Calculations on Pb3SnTi2O9 [#65] with AM05 (remark: doubtful) yield a m_h* (harmonic average over directions) of 0.504 m₀.
Calculations on YSiGeTaO8 [#119] with r2SCAN yield a m_h* (harmonic average over directions) of 2.607 m₀.
Calculations on Al4TeSe2S [#156] with LDA yield a m_h* (harmonic average over directions) of 0.307 m₀.
Calculations on ordered Hf0.5Zr0.5O2 [#88] (+0.5% [001] uniaxial strain) with optB88-vdW (remark: doubtful) yield a m_h* (harmonic average over directions) of 1.253 m₀.
Calculations on CaAg2ZrTe4 [Cmm2] with PBE (remark: doubtful) yield a m_h* (harmonic average over directions) of 0.224 m₀.
Calculations on SnSi3C4 [P-43m] (-1% biaxial strain in the (111) plane) with PBE yield a m_h* (harmonic average over directions) of 0.609 m₀, a strain-induced change in total energy of 3.709 meV per atom and an avg. in-plane stress (+ = tension) of -4.972 GPa.
Calculations on LaOBiS2 [#129] (+1.5% [110] uniaxial strain) with LDA (VWN) yield a m_h* (harmonic average over directions) of 1.677 m₀.
With r2SCAN, we obtain for fluorite cadmium difluoride [#225] (-4.5% uniaxial deformation along [110], cell otherwise fixed) (remark: doubtful) a m_h* (harmonic average over directions) of 2.720 m₀.